First-principles data

At the r2SCAN+rVV10 level, Nb7B4C4 [Immm] shows a largest plasma energy ħω_p along any direction of 4.52 eV and a plasma frequency anisotropy (ωp,max − ωp,min) of 2.73 eV. At the r2SCAN+rVV10 level, PdThN [P4/nmm] shows a largest plasma energy ħω_p along any direction of 4.70 eV and a plasma frequency anisotropy (ωp,max − ωp,min) of 3.97 eV.